compound, symmetry, system, functional, result, experimental value
Sn3Pb3S2Te4, Pm, -, GGA-PBEsol, density ρ 7.227 g/cm3; average nearest-neighbor distance ⟨dNN⟩ 2.946 angstrom; a-axis lattice constant 7.564 angstrom; b-axis lattice constant 4.378 angstrom; c lattice constant 10.77 angstrom; β angle of the conventional unit cell 90.31 degrees, -
copper titanium sulfide Cu2TiS3, Cc, -, GGA-PBEsol, density ρ 4.153 g/cm3; average nearest-neighbor distance ⟨dNN⟩ 2.254 angstrom; a-axis lattice constant 6.369 angstrom; b-axis lattice constant 11.05 angstrom; c lattice constant 6.519 angstrom; β angle of the conventional unit cell 109.1 degrees, -
YTaN2O, P21/c, -, GGA-PBEsol, density ρ 8.493 g/cm3; average nearest-neighbor distance ⟨dNN⟩ 2.074 angstrom; a-axis lattice constant 5.585 angstrom; b-axis lattice constant 5.593 angstrom; c lattice constant 7.858 angstrom; β angle of the conventional unit cell 90.06 degrees, -
fcc iron, -, -0.5% uniaxial strain along [110], r²SCAN, density ρ 7.546 g/cm3; average nearest-neighbor distance ⟨dNN⟩ 2.448 angstrom; distance from iron to the furthest atom in its first coordination sphere 2.640 angstrom; mean transverse normal strain 1.086 %, "unstrained Fe (γ, fcc, Fm-3m): density 7.65 g/cm³ (high-temperature phase)"
Zr8CoNiGa2, P422, -, r²SCAN, density ρ 7.031 g/cm3; average nearest-neighbor distance ⟨dNN⟩ 2.716 angstrom; a-axis lattice constant 6.587 angstrom; c lattice constant 5.371 angstrom; average distance from the Co site to its 10 nearest neighbors 2.722 angstrom, -
intermetallic CaCrRh2, P4/mmm, -, r²SCAN, density ρ 7.522 g/cm3; average nearest-neighbor distance ⟨dNN⟩ 2.697 angstrom; a-axis lattice constant 3.024 angstrom; c lattice constant 7.192 angstrom; average distance from the Ca site to its 14 nearest neighbors 3.106 angstrom, -
ordered Hf0.5Zr1.5SiC3, P3m1, -, r²SCAN, density ρ 5.602 g/cm3; average nearest-neighbor distance ⟨dNN⟩ 2.030 angstrom; a-axis lattice constant 3.427 angstrom; c lattice constant 16.92 angstrom; average distance from the Zr site to its 4 nearest neighbors 2.160 angstrom, -
ordered In0.8Al0.2P0.6Sb0.4, Imm2, -, r²SCAN, density ρ 4.866 g/cm3; average nearest-neighbor distance ⟨dNN⟩ 2.602 angstrom; a-axis lattice constant 4.285 angstrom; b-axis lattice constant 4.314 angstrom; c lattice constant 30.38 angstrom; average distance from the In site to its 4 nearest neighbors 2.656 angstrom, -
CsCuBr2I, I4/mmm, -, r²SCAN, density ρ 4.707 g/cm3; average nearest-neighbor distance ⟨dNN⟩ 2.707 angstrom; a-axis lattice constant 7.652 angstrom; c lattice constant 11.64 angstrom; average distance from the Cu site to its 6 nearest neighbors 2.774 angstrom, -
CrHfCN, P21/c, -, r²SCAN, density ρ 9.826 g/cm3; average nearest-neighbor distance ⟨dNN⟩ 2.147 angstrom; a-axis lattice constant 5.410 angstrom; b-axis lattice constant 6.278 angstrom; c lattice constant 5.396 angstrom; β angle of the conventional unit cell 108.9 degrees, -
intermetallic FeCo3Pt3, R3m, -, GGA-PBEsol, density ρ 15.10 g/cm3; average nearest-neighbor distance ⟨dNN⟩ 2.561 angstrom; a-axis lattice constant 2.660 angstrom; c lattice constant 44.06 angstrom; average distance from the Pt site to its 12 nearest neighbors 2.646 angstrom, -
intermetallic Y2Ag2Ga3, C2/m, -, r²SCAN, density ρ 7.110 g/cm3; average nearest-neighbor distance ⟨dNN⟩ 2.724 angstrom; a-axis lattice constant 10.65 angstrom; b-axis lattice constant 4.390 angstrom; c lattice constant 6.627 angstrom; β angle of the conventional unit cell 114.6 degrees, -
cesium sodium arsenide CsNa2As, R3m, -, HSE06, density ρ 2.833 g/cm3; average nearest-neighbor distance ⟨dNN⟩ 3.110 angstrom; a-axis lattice constant 5.108 angstrom; c lattice constant 19.75 angstrom; minimum nearest-neighbour distance for Na 2.950 angstrom, -
In2Al5Sb6As, R3m, -, r²SCAN, density ρ 4.608 g/cm3; average nearest-neighbor distance ⟨dNN⟩ 2.670 angstrom; a-axis lattice constant 4.397 angstrom; c lattice constant 75.54 angstrom; average distance from the Sb site to its 4 nearest neighbors 2.708 angstrom, -
CoZr4N5, I4/m, spins alternating (101) planes, r²SCAN, density ρ 7.024 g/cm3; average nearest-neighbor distance ⟨dNN⟩ 2.231 angstrom, -
intermetallic Ti3Mo5, P4/mmm, -, r²SCAN, density ρ 8.248 g/cm3; average nearest-neighbor distance ⟨dNN⟩ 2.693 angstrom; a-axis lattice constant 3.142 angstrom; c lattice constant 12.71 angstrom; average distance from the Mo site to its 14 nearest neighbors 2.909 angstrom, -
scandium yttrium aluminum nitride Sc2YAlN4, Cm, -, GGA-PBEsol, density ρ 4.771 g/cm3; average nearest-neighbor distance ⟨dNN⟩ 2.144 angstrom; a-axis lattice constant 10.45 angstrom; b-axis lattice constant 3.152 angstrom; c lattice constant 5.595 angstrom; β angle of the conventional unit cell 98.65 degrees, -
NiCo3, P4/mmm, -, GGA-PBEsol, density ρ 9.248 g/cm3; average nearest-neighbor distance ⟨dNN⟩ 2.392 angstrom; average distance from the Ni site to its 8 nearest neighbors 2.402 angstrom, -
C12H10Se2, P21/c, -, HSE06+D3, density ρ 1.799 g/cm3; average nearest-neighbor distance ⟨dNN⟩ 1.211 angstrom; a-axis lattice constant 9.798 angstrom; b-axis lattice constant 5.703 angstrom; c lattice constant 12.89 angstrom; β angle of the conventional unit cell 126.9 degrees, -
lead mercury telluride PbHgTe2, C2, -, GGA-PBEsol, density ρ 9.138 g/cm3; average nearest-neighbor distance ⟨dNN⟩ 3.055 angstrom; a-axis lattice constant 7.641 angstrom; b-axis lattice constant 13.13 angstrom; c lattice constant 7.655 angstrom; β angle of the conventional unit cell 109.8 degrees, -
intermetallic V5ReRu4, P4/mmm, -, r²SCAN, density ρ 10.46 g/cm3; average nearest-neighbor distance ⟨dNN⟩ 2.579 angstrom; a-axis lattice constant 2.995 angstrom; c lattice constant 14.96 angstrom; average distance from the Re site to its 8 nearest neighbors 2.582 angstrom, -
intermetallic W2Mn3Co, R-3m, -, r²SCAN, density ρ 13.59 g/cm3; average nearest-neighbor distance ⟨dNN⟩ 2.452 angstrom; a-axis lattice constant 4.612 angstrom; c lattice constant 11.77 angstrom; average distance from the W site to its 16 nearest neighbors 2.773 angstrom, -
InNiGaF6, P312, -, HSE06, density ρ 4.057 g/cm3; a-axis lattice constant 5.255 angstrom; average distance from the Ni site to its 4 nearest neighbors 2.020 angstrom, -
Hg3RbNa2BiAs, P3m1, -, r²SCAN, density ρ 6.816 g/cm3; average nearest-neighbor distance ⟨dNN⟩ 3.031 angstrom; a-axis lattice constant 5.069 angstrom; c lattice constant 11.14 angstrom; average distance from the Hg site to its 11 nearest neighbors 3.390 angstrom, -